Simulation summary

Crystal & Space group & Case & Theory & Remark & Substitution energy [eV] \\
\hline
Cs2PdSb2 & C2/c, No. 15 & Au replacing Pd, substituted fraction x = 1/6 & TM & doubtful: it includes the strain energy of another functional's geometry & 0.7 \\
C5MoTa2Zr2 & Cm, No. 8 & P replacing C (next to 6 Ta), substituted fraction x = 1/15 & vdW-DF & doubtful: it includes the strain energy of another functional's geometry & 1.3 \\
CoAgAl3 & P3m1 & Sn substituting for Al (8-fold site), 1 in 18 & r2SCAN+SOC & - & 0.6 \\
AlAs2In4P3 & Cm, No. 8 & Si replacing As, substituted fraction x = 1/6 & PET-OMat-S (machine-learned potential) & - & 1.5 \\
AuIr2Ti2 & P4/mbm, No. 127 & Pd replacing Ir, substituted fraction x = 1/12 & HSE06 & doubtful: it includes the strain energy of another functional's geometry & 0.3 \\
Mo2S7SeV2 & P1, No. 1 & Sb replacing S (site 1 of 7), substituted fraction x = 1/14 & MS-PBEl & doubtful: it includes the strain energy of another functional's geometry & 1.8 \\
GaB2P3 & P3m1 & Zn substituting for Ga (site 1 of 2), 1 in 8 & PET-OMAD-S+D3(BJ) (machine-learned potential) & - & 0.2 \\
Ca6GaZn5 & C2/m, No. 12 & Cd replacing Zn (site 2 of 3), substituted fraction x = 1/15 & r2SCAN+SOC & doubtful: it includes the strain energy of another functional's geometry & -0.2 \\
CaTi2O4-type magnesium aluminium oxide & - & H replacing O (next to 4 Al), substituted fraction x = 1/40 & HSE06 & - & 7.7 \\
A15 triniobium aluminide & - & Cr replacing Al, substituted fraction x = 1/16 & r2SCAN & - & 1.1 \\
Ag4AlCu3 & R3m, No. 160 & Pd replacing Ag (site 1 of 4), substituted fraction x = 1/16 & PET-MAD-S 1.6 (machine-learned potential) & - & -0.5 \\
AtBi & C2/m, No. 12 & Pb replacing Bi (5-fold site), substituted fraction x = 1/12 & LDA & doubtful: it includes the strain energy of another functional's geometry & 0.0 \\